Computed values

YNb4N6 (space group Cmcm) by DFT-r2SCAN => mean Bader charge on yttrium atoms 2.05 e, mean Bader charge on niobium atoms 2.04 e, mean Bader charge on nitrogen atoms -1.70 e
SnTiZr$_{2}$ (space group P4/mmm, tetragonal) by DFT-r2SCAN => cell volume per atom 21.3 Å³ per atom
MnAgS$_{2}$ (space group C2/m, monoclinic) by DFT-r2SCAN => E$_{f}$ -0.60 eV per atom
GaZn$_{7}$Ag$_{4}$ (space group P$\bar{3}$m1, trigonal) by DFT-r2SCAN => cell volume per atom 15.5 Å³ per atom
RuMg$_{7}$Y$_{3}$ (space group P6$_{3}$/mmc, hexagonal) by DFT-r2SCAN => mean Bader charge on yttrium atoms 1.36 e, mean Bader charge on magnesium atoms -0.26 e, mean Bader charge on ruthenium atoms -2.27 e
Ir$_{3}$Y$_{2}$Ge$_{5}$ (space group Cmc2$_{1}$, orthorhombic) by DFT-r2SCAN => Fermi-level density of states g(E$_{F}$) in the presence of SOC 0.37 per eV per atom
PtCu12Au3 (space group P4/mmm) by DFT-r2SCAN => E$_{f}$ -0.08 eV per atom
NbTiLaO$_{6}$ (space group Pna2$_{1}$, orthorhombic) by DFT-r2SCAN => m$_{h}$* (∥ c) 2.4 m_0, hole effective mass along [100] 4.5 m_0, m$_{h}$* along b 8.9 m_0
MgPt2Al9 (space group I41/amd) by DFT-r2SCAN => electronic density of states at the Fermi level N(E$_{F}$) 0.24 per eV per atom
PdHfSb (space group Pnma, orthorhombic) by DFT-r2SCAN => shortest Pd–Sb distance 2.65 Å, shortest Hf–Sb distance 2.93 Å
La₂YZnTe₅ (space group Cmc2₁) by r²SCAN+rVV10 => (ρλ)_max (worst transport axis) 266 ×10⁻¹⁶ Ω m²
Pt$_{2}$IrV (space group P4/mmm, tetragonal) by DFT-r2SCAN => shortest Pt–Pt bond length 2.71 Å, shortest V–Ir distance 2.71 Å
Pt$_{3}$Mg$_{2}$Ge (space group R$\bar{3}$m, rhombohedral) by DFT-r2SCAN => ω$_{p}$ 4.21 eV, square root of the mean-square Fermi velocity 6.50 ×10⁵ m/s, bulk resistivity × electron mean free path 19.2 ×10⁻¹⁶ Ω m², plasma frequency along the direction where it is lowest 3.02 eV, Drude plasma energy (maximum over directions) 5.92 eV, resistivity × MFP along the best axis 10.3 ×10⁻¹⁶ Ω m²
NiMnYSi$_{2}$ (space group I$\bar{4}$m2, tetragonal) by DFT-r2SCAN => Fermi-level DOS projected onto Y 4d orbitals (per eV per Y atom) 0.32, Fermi-level DOS projected onto Mn 3d orbitals (per eV per Mn atom) 0.59, Fermi-level DOS projected onto Ni 3d orbitals (per eV per Ni atom) 0.55, Fermi-level DOS projected onto Si 3p orbitals (per eV per Si atom) 0.21
RhMn$_{3}$S$_{6}$ (space group R$\bar{3}$, rhombohedral) by DFT-r2SCAN => ω$_{p}$ 1.41 eV, square root of the mean-square Fermi velocity 1.84 ×10⁵ m/s, bulk resistivity × electron mean free path 51.1 ×10⁻¹⁶ Ω m², plasma frequency along the direction where it is lowest 1.35 eV, Drude plasma energy (maximum over directions) 1.53 eV, resistivity × MFP along the best axis 45.3 ×10⁻¹⁶ Ω m²
Pu$_{3}$NiCs$_{2}$O$_{12}$ (space group P$\bar{1}$, triclinic) by r²SCAN+U => energy above the convex hull 47 meV per atom, ρ$_{calc}$ 6.71 g/cm3
Sc$_{3}$O$_{3}$N (space group P2$_{1}$/m, monoclinic) by DFT-r2SCAN => cell volume per atom 11.5 Å³ per atom
SrAu2Sb2 (space group P21/m) by r²SCAN+rVV10 => mean Bader charge on strontium atoms 1.47 e, mean Bader charge on gold atoms -0.77 e, mean Bader charge on antimony atoms 0.03 e
Ag$_{4}$Rb$_{3}$Br$_{9}$ (space group R$\bar{3}$m, rhombohedral) by r²SCAN+rVV10 => average QTAIM atomic volume of Rb 29.5 Å³, average QTAIM atomic volume of Ag 18.9 Å³, average QTAIM atomic volume of Br 34.4 Å³
FeMnTi$_{2}$ (space group Fm$\bar{3}$m, cubic) by DFT-r2SCAN => interband imaginary permittivity ε″ at 3 eV 15, interband imaginary permittivity ε″ at 5 eV 8.5
Au$_{2}$KF$_{7}$ (space group C2/c, monoclinic) by DFT-HSE06 => calculated bandgap energy 4.09 eV
Sr6CaMg2 (space group C2/m) by DFT-r2SCAN => elastic constant C$_{11}$ 23.0 GPa, elastic constant C$_{12}$ 11.2 GPa, elastic constant C$_{13}$ 11.7 GPa, elastic constant C$_{22}$ 24.8 GPa, elastic constant C$_{23}$ 8.8 GPa, elastic constant C$_{33}$ 22.1 GPa
Li$_{2}$FeAsO$_{7}$C (space group P2$_{1}$/m, monoclinic) by r²SCAN+U => average QTAIM atomic volume of Li 3.6 Å³, average QTAIM atomic volume of Fe 7.9 Å³, average QTAIM atomic volume of C 3.5 Å³, average QTAIM atomic volume of As 7.5 Å³, average QTAIM atomic volume of O 16.2 Å³
Al$_{4}$PtRh$_{2}$Co (space group R$\bar{3}$m, rhombohedral) by DFT-r2SCAN => cell volume per atom 13.2 Å³ per atom